Computed values

monoclinic Ga$_2$Se$_3$ (010) on a cubic Si (110) substrate / r2SCAN+rVV10 with HSE06 band edges / barrier height for holes going from Ga$_2$Se$_3$ to Si: -1.04 eV / barrier height for electrons going from Si to Ga$_2$Se$_3$: -0.100 eV
GaP0.125Sb0.875/GaP0.3125Sb0.6875 on InP(001) / HSE06 + spin-orbit coupling / barrier height for holes going from GaP$_{0.125}$Sb$_{0.875}$ to GaP$_{0.3125}$Sb$_{0.6875}$: 0.211 eV / calculated bandgap of GaP$_{0.125}$Sb$_{0.875}$: 0.773 eV
MoNiP$_2$ (P6$_3$/mmc) / r2SCAN / D$_{calc}$: 6.72 g/cc / E$_{hull}$ (compound itself excluded from the hull): -30 meV/atom / cohesive energy: 4.89 eV/atom / DOS(E$_F$): 0.26 per eV per atom
tetragonal BaTe$_3$ (100) on a tetragonal BaTiO$_3$ (210) substrate, lattice match 2 / r2SCAN+rVV10 / separation work: 0.682 J m⁻² / minimum atom–atom distance between film and substrate: 2.57 Å / potential step due to the interface dipole: 1.21 eV
orthorhombic NiSb$_2$ (010) on a tetragonal Mn$_3$Ga (001) substrate / r2SCAN+rVV10 / separation work: 2.45 J m⁻² / minimum atom–atom distance between film and substrate: 2.49 Å / contact potential: 0.520 eV
hexagonal BeO (0001)B on a trigonal SiO$_2$ (10-10) substrate, lattice match 4 / r2SCAN+rVV10 with HSE06 band edges / barrier height for holes going from BeO to SiO$_2$: 1.38 eV / barrier height for electrons going from SiO$_2$ to BeO: 3.11 eV
cubic ScAs (100) on a tetragonal Ca$_4$P$_2$O (001) substrate / r2SCAN+rVV10 (remark: this method failed a lab check: work of separation) / separation work: 0.715 J m⁻²
Cd on amorphous ZrO2 / r2SCAN (remark: a learned potential made the glass; this method failed a lab check: effective work function on HfO₂) / effective work function: 3.79 eV
I4/m Hf5Te4(110) on R-3m Bi(0001) / r2SCAN+rVV10 / separation work: 0.501 J m⁻² / minimum atom–atom distance between film and substrate: 3.18 Å / contact potential: -0.401 eV
cubic PbTe (111) on a rhombohedral Al$_2$O$_3$ (0001) substrate / r2SCAN+rVV10 / separation work: 0.984 J m⁻² / minimum atom–atom distance between film and substrate: 2.46 Å / potential step due to the interface dipole: -0.635 eV
ZrNb2Al4 (I4/mmm) / r2SCAN / B$_0$: 137 GPa
cubic Au (111) on a rhombohedral SbI$_3$ (0001) substrate / r2SCAN+rVV10 (remark: this method failed a lab check: work of separation) / separation work: 0.438 J m⁻²
cubic ZrO$_2$ (111) on a 4H SiC (0001)A substrate / r2SCAN+rVV10 / separation work: 3.39 J m⁻² / minimum atom–atom distance between film and substrate: 1.69 Å / potential step due to the interface dipole: 1.63 eV
cubic Co$_2$MnSi (110) on a rhombohedral TiNb$_3$O$_6$ (10-11) substrate / r2SCAN+rVV10 (remark: this method failed a lab check: work of separation) / separation work: 1.41 J m⁻²
Pm-3m YPt3(100) on Pm-3m BaSnO3(100) / r2SCAN+rVV10 with HSE06 band edges (remark: this method failed a lab check: a barrier's change between two metals on one substrate) / n-type Schottky barrier height: -0.491 eV / p-type Schottky barrier height: 3.08 eV
I4/mmm TiGa3(001) on Fm-3m Cu(100), fit 3 / r2SCAN+rVV10 / separation work: 3.03 J m⁻² / minimum atom–atom distance between film and substrate: 2.36 Å / contact potential: -0.262 eV